Calculated properties

| Formula | Case | Method | Remark | Energy of the final state relative to the neutral passivated site alone and a hole at the valence edge of Ge [eV] |
|---|---|---|---|---|
| a Ge dangling bond (backed by two Ge and one O) near the interface of Al2O3 on Ge(001) | 0.9 Å into the Ge from interface 1, the upper (001) face of Ge against Al2O3, total charge +1, reaction: Ge-H → bare Ge + H in a nearby bond | r2SCAN | one path at one site in one model; the bonds that change differ from those named; an end point may not be fully relaxed; not checked against measurements | 0.87 |